At the DFT-PBEsol level, Ga2SSe2 (Cm) shows an enthalpy of formation of -0.59 eV/atom.